Formula  Space group  Functional  ΔE_f [eV per atom]
Pd₁₂WV₂  I4/m, No. 87  DFT-PBEsol  -0.19